We ran PBE on Ni (nickel) [Fm-3m] (remark: doubtful: it includes the strain energy of another functional's geometry) and found that its structural energy difference ΔE relative to the bcc phase is -101.9 meV per atom.
When Ti (titanium) [Fm-3m] is calculated with GFN1-xTB (tight binding), the structural energy difference ΔE relative to the bcc phase is -144.1 meV per atom.
When hexagonal close-packed copper is calculated with PBEsol (remark: doubtful), the structural energy difference ΔE relative to the bcc phase is -28.21 meV per atom.
When Nb [Fm-3m] is calculated with r2SCAN (remark: doubtful: it includes the strain energy of another functional's geometry), the structural energy difference ΔE relative to the bcc phase is 326.2 meV per atom.
When hcp elemental iron [P6_3/mmc] is calculated with TPSS (remark: doubtful: it includes the strain energy of another functional's geometry), the structural energy difference ΔE relative to the bcc phase is 251.8 meV per atom.
We ran PBEsol on fcc elemental chromium (remark: doubtful) and found that its structural energy difference ΔE relative to the bcc phase is 410.9 meV per atom.
When fcc elemental tantalum is calculated with WC (remark: doubtful: it includes the strain energy of another functional's geometry), the structural energy difference ΔE relative to the bcc phase is 263.9 meV per atom.
When hcp cobalt metal is calculated with MEAM (force field), the structural energy difference ΔE relative to the bcc phase is -47.30 meV per atom.
We ran PET-OMat-S (machine-learned potential) on fcc indium metal and found that its structural energy difference ΔE relative to the bcc phase is -11.21 meV per atom.
When Mo [Fm-3m] is calculated with LDA (VWN) (remark: doubtful: it includes the strain energy of another functional's geometry), the structural energy difference ΔE relative to the bcc phase is 441.6 meV per atom.
We ran LDA on hcp K [P63/mmc] (remark: doubtful: it includes the strain energy of another functional's geometry) and found that its structural energy difference ΔE relative to the bcc phase is -7.21 meV per atom.
When face-centered cubic zirconium is calculated with PBE (remark: doubtful: it includes the strain energy of another functional's geometry), the structural energy difference ΔE relative to the bcc phase is -44.91 meV per atom.
We ran PET-OMAD-S (machine-learned potential) on Ba (elemental barium) [I4/mmm] and found that its structural energy difference ΔE relative to the bcc phase is -1.46 meV per atom.